First-principles data

r2SCAN gives scheelite YNbO4 a formation energy per atom of -3.52 eV atom⁻¹.

As measured, As2 Te3 (monoclinic, C2/m) has a formation enthalpy of -37.7 kJ/mol (298.15 K). PBEsol+D3(BJ) gives As2 Te3 (C2/m, #12) (remark: doubtful: a label or description may not fit the structure that was computed) a formation energy per atom of -0.01 eV atom⁻¹.

PBEsol gives rhombohedral perovskite LaGaO3 a formation energy per atom of -2.81 eV atom⁻¹.

r2SCAN gives Ca1 Co1 Rh1 Si1 Sn1 (Imm2, #44) a formation energy per atom of -0.57 eV atom⁻¹.